Computed values

With LDA on r²SCAN+rVV10 geometries, we obtain for a free-standing (001) slab of antipolar orthorhombic (Pbca) ZrO$_2$ with 6 cation layers (indexed on a 10.1 × 5.3 × 5.1 Å cell, bare, doped with 1 La for Zr and 1 interstitial H per 53 Å² cell, dopants in the outermost cation layer) (remark: the same calculation in r2SCAN+rVV10 missed its lab check; includes a lasting rearrangement of the host; includes a rearrangement of a face with the dopants in the middle) a ΔE$_{seg}$ referenced to the film's central layers (negative if exothermic) of -2.272 eV per La.